When the reaction Ru(cod)(CO)3* → Ru(cod)(CO)2* + CO* on Ru(0001) precovered with 1.3 cod per nm² (1.59 nm² cell, cod: 1,5-cyclooctadiene) is calculated with rev-vdW-DF2 (remark: this method missed its lab check on clean surfaces' barriers; no saddle, as the path falls straight to the products; the top lies below the separated reactants or products), the maximum energy along the proposed reaction path, relative to the gas-phase reactant is -4.20 eV.
We ran r2SCAN+rVV10//rev-vdW-DF2 on Si₃H₈* dissociation into SiH₃SiH₂SiH₂* and H* on Si-terminated NbSi₂(101̄2) with 9.1 preadsorbed Cl atoms per nm² (supercell area of 1.53 nm²) (remark: the same calculation in rev-vdW-DF2 missed its lab check on clean surfaces' barriers; the layer has a lower arrangement that the search missed; the surface itself rearranges; the layer rearranges into a higher form than its reference, and a lower one may exist; the search may have missed a lower arrangement of the layer; may include a further rebuilding of the surface; the barrier may be far too high, as the top wasn't joined to the reactant; getting through the layer probably has a higher barrier; no saddle, as the path falls straight to the products; further bonds break past the saddle) and found that its maximum energy along the proposed reaction path, relative to the gas-phase reactant is 0.19 eV.
We ran r2SCAN+rVV10//rev-vdW-DF2 on the surface reaction MoO₂Cl₂_ads → MoO₂Cl_ads + Cl_ads on Mo(321) with 7.2 × 10¹⁴ cm⁻² of preadsorbed CH₃ (supercell area of 1.11 nm²) (remark: the same calculation in rev-vdW-DF2 missed its lab check on clean surfaces' barriers; the barrier may be too high, as the path starts above the reactants' lowest state; the layer rearranges into a higher form than its reference, and a lower one may exist; the search may have missed a lower arrangement of the layer; no saddle was found on the path) and found that its maximum energy along the proposed reaction path, relative to the gas-phase reactant is -3.77 eV.
We ran optB88-vdW//rev-vdW-DF2 on the reaction AlH3(N(CH3)3)* → AlH3* + N(CH3)3* on Al/Sc-terminated Al3Sc(111) precovered with 5.2 I per nm² (supercell area of 1.16 nm²) (remark: the same calculation in rev-vdW-DF2 missed its lab check on clean surfaces' barriers; no saddle was found on the path) and found that its maximum energy along the proposed reaction path, relative to the gas-phase reactant is -0.03 eV and its adsorbate-induced change in the proposed pathway's maximum energy with respect to the clean surface (gas reference) is 0.84 eV.